We ran transition-state theory on RPBE//r2SCAN+rVV10 on the reaction H2O → OH* + H* (dissociative adsorption) on unpassivated Ag(111) surface (1.15 nm² surface cell) (remark: r2SCAN+rVV10 missed its lab check on barriers) and found that its log10 of the gas-surface reaction rate in s⁻¹ per free site at a reactant gas pressure of 1 Torr and 100 °C is -21.7, its log10 of the gas-surface reaction rate in s⁻¹ per free site at a reactant gas pressure of 1 Torr and 200 °C is -16.5, its log10 of the gas-surface reaction rate in s⁻¹ per free site at a reactant gas pressure of 1 Torr and 300 °C is -13.0 and its log10 of the gas-surface reaction rate in s⁻¹ per free site at a reactant gas pressure of 1 Torr and 400 °C is -10.5.